We ran r²SCAN+rVV10 with HSE06 band edges on S vacancy in PtP2S6 in C2 (site 4c at 0.24 0.84 0.24) (remark: further charges may be stable) and found that its 300 K emission peak width (FWHM) for capture of a VBM hole by the -1 charge state is 0.24 eV.